Calculated properties

Task: estimate the r2SCAN+rVV10 result for ordered W₁.₅Mo₁.₅Ni [P4mm, tetragonal] (shear strain of +4.5% between the [001] and [110] directions).
Answer: DOS within ~0.2 eV of EF 0.765 states/eV per atom, E_strained − E_unstrained 13.92 meV atom⁻¹ and σ_shear 6.896 GPa

Q: What does HSE06 give for Heusler NbCo₂Sn?
A: The DOS within ~0.2 eV of EF is 0.225 states/eV per atom, the spin polarization around the Fermi energy is 92.68 % and the maximum spin magnetic moment on a single atom is 1.594 μ_B.

Q: What does rev-vdW-DF2 give for La₂NBi [P4/nmm, tetragonal]?
A: The DOS within ~0.2 eV of EF is 0.150 states/eV per atom.

Task: estimate the PBEsol result for TiSiP [P4/nmm, tetragonal] (uniaxial strain ∥ [110]: +1%).
Answer: DOS within ~0.2 eV of EF 0.359 states/eV per atom, E_strained − E_unstrained 1.444 meV atom⁻¹ and longitudinal stress in uniaxial tension (+) or compression (−) 3.300 GPa

Q: What does vdW-DF3-opt2 give for CoTe₅ [Cmmm, orthorhombic] (remark: doubtful)?
A: The DOS within ~0.2 eV of EF is 0.401 states/eV per atom.

Q: What does MGGAC give for Ta₂W₃N₅ [Amm2, orthorhombic]?
A: The DOS within ~0.2 eV of EF is 0.376 states/eV per atom.

Task: estimate the PBEsol result for cerium(III) oxyfluoride [P6₃/mmc, hexagonal] (remark: doubtful).
Answer: DOS within ~0.2 eV of EF 2.764 states/eV per atom

Q: What does PBEsol give for Mn₂NiIn₃ [P4/mmm, tetragonal]?
A: The DOS within ~0.2 eV of EF is 0.652 states/eV per atom, the spin polarization around the Fermi energy is -15.13 %, the maximum spin magnetic moment on a single atom is 3.037 μ_B, the magneto-crystalline anisotropy energy per atom (positive values indicate an easy axis) is 0.130 meV atom⁻¹, the MAE density (easy axis if positive) is 1.296 MJ/m³ and the orbital magnetic moment of the most magnetic element is 0.020 μ_B.

Q: What does SCAN+rVV10 give for titanium digermanide [I4/mmm, tetragonal]?
A: The DOS within ~0.2 eV of EF is 0.860 states/eV per atom and the average Fermi velocity is 4.531 10⁵ m/s.

Task: estimate the PBEsol result for TaMoIrRh [Pmmm, orthorhombic] (at the lattice parameters of WMoIrRh).
Answer: DOS within ~0.2 eV of EF 0.767 states/eV per atom, shear modulus (VRH average) 150.0 GPa, VRH Young's modulus 392.3 GPa, isotropic Poisson ratio (VRH) 0.307, vL (polycrystal) 5.737 km s⁻¹ and transverse sound velocity vt of the polycrystalline aggregate 3.025 km s⁻¹

Q: What does rev-vdW-DF2 give for antimony(III) telluride [R-3m, rhombohedral] (-0.75% biaxial strain parallel to (10-10))?
A: The DOS within ~0.2 eV of EF is 0.296 states/eV per atom, the E_strained − E_unstrained is 0.471 meV atom⁻¹ and the average of the two in-plane principal stresses (tension taken as positive) is -0.286 GPa.

Q: What does BLYP give for Ca₂Pt₂Al [Immm, orthorhombic] (uniaxial strain ∥ [001]: +0.75%)?
A: The DOS within ~0.2 eV of EF is 0.431 states/eV per atom, the E_strained − E_unstrained is 0.395 meV atom⁻¹ and the longitudinal stress in uniaxial tension (+) or compression (−) is 0.607 GPa.

Task: estimate the rSCAN result for Ca₅Au₄Cd [P4/mmm, tetragonal] (remark: doubtful).
Answer: DOS within ~0.2 eV of EF 0.636 states/eV per atom

Task: estimate the r²SCAN result for CoPtNi₂Si₅ [Imm2, orthorhombic].
Answer: DOS within ~0.2 eV of EF 0.368 states/eV per atom

Q: What does PBEsol give for Ti3Ru4Sb [R-3m] (on the lattice of Sc3Ru4Sb)?
A: The DOS within ~0.2 eV of EF is 0.976 states/eV per atom.

Task: estimate the r²SCAN result for Ru₃Co₂Rh₃ [Pmm2, orthorhombic] (shear strain of +3% between the [010] and [001] directions).
Answer: DOS within ~0.2 eV of EF 1.067 states/eV per atom, spin polarization around the Fermi energy 2.39 %, maximum spin magnetic moment on a single atom 1.936 μ_B, E_strained − E_unstrained 3.947 meV atom⁻¹ and σ_shear 3.180 GPa

Task: estimate the HSE12 result for Y₂ReRu₂ [Immm, orthorhombic].
Answer: DOS within ~0.2 eV of EF 0.308 states/eV per atom

Q: What does r2SCAN+D3(BJ) give for Y₂ScIrGa₃Sn₂ [Amm2, orthorhombic]?
A: The DOS within ~0.2 eV of EF is 0.257 states/eV per atom.

Task: estimate the vdW-DF-C09 result for WRuCu [I4mm] (+2% biaxial strain in the (110) plane).
Answer: DOS within ~0.2 eV of EF 0.942 states/eV per atom and average Fermi velocity 2.123 10⁵ m/s

Task: estimate the r2SCAN-L result for ZrGa2-type TiAl₂ (at a pressure of 6 GPa).
Answer: DOS within ~0.2 eV of EF 0.412 states/eV per atom

Q: What does HSE06 give for Hf₄C₃Se [Cmmm, orthorhombic]?
A: The DOS within ~0.2 eV of EF is 0.182 states/eV per atom.

Task: estimate the PBEsol result for fluorite-type lead(IV) oxide.
Answer: DOS within ~0.2 eV of EF 0.284 states/eV per atom, average Fermi velocity 2.151 10⁵ m/s and energy relative to the rutile phase 79.99 meV atom⁻¹

Task: estimate the vdW-DF-cx result for Fe₄PtPdNi₂ [Cmmm, orthorhombic] (at a pressure of 10 GPa).
Answer: DOS within ~0.2 eV of EF 0.609 states/eV per atom, spin polarization around the Fermi energy -34.88 % and maximum spin magnetic moment on a single atom 2.619 μ_B

Task: estimate the MS1 result for NaYZn₂Ga₂ [P-3m1, trigonal].
Answer: DOS within ~0.2 eV of EF 0.283 states/eV per atom

Task: estimate the revTPSS result for Ge₂Si [P6₃/mmc, hexagonal].
Answer: DOS within ~0.2 eV of EF 0.430 states/eV per atom

Q: What does LDA give for Ba3N [Cmme]?
A: The DOS within ~0.2 eV of EF is 1.142 states/eV per atom.

Task: estimate the HSE06 result for Co₄Pt₃Mn₂ [C2/m, monoclinic] (-1.2% biaxial strain parallel to (001)).
Answer: DOS within ~0.2 eV of EF 0.303 states/eV per atom, spin polarization around the Fermi energy -30.11 % and maximum spin magnetic moment on a single atom 3.937 μ_B

Task: estimate the PBEsol result for GdMnRuGe₂ [I-4m2, tetragonal].
Answer: DOS within ~0.2 eV of EF 0.360 states/eV per atom, spin polarization around the Fermi energy -30.91 % and maximum spin magnetic moment on a single atom 6.823 μ_B

Q: What does r2SCAN+SOC give for Ta2IrAl5 [C2/m]?
A: The DOS within ~0.2 eV of EF is 0.480 states/eV per atom.

Q: What does r²SCAN give for HfMnCoRh [F-43m, cubic] (uniaxial strain ∥ [001]: -0.5%)?
A: The DOS within ~0.2 eV of EF is 0.315 states/eV per atom, the average Fermi velocity is 4.748 10⁵ m/s, the spin polarization around the Fermi energy is 67.49 %, the maximum spin magnetic moment on a single atom is 3.847 μ_B, the E_strained − E_unstrained is 0.129 meV atom⁻¹ and the longitudinal stress in uniaxial tension (+) or compression (−) is -0.557 GPa.

Task: estimate the LDA result for ZrCu₄Cd [F-43m, cubic] (at the lattice parameters of ZrCu₄Zn).
Answer: DOS within ~0.2 eV of EF 0.199 states/eV per atom

Task: estimate the HSE06 result for Pd2CoSn [F-43m].
Answer: DOS within ~0.2 eV of EF 0.321 states/eV per atom, spin polarization around the Fermi energy -8.33 % and maximum spin magnetic moment on a single atom 1.992 μ_B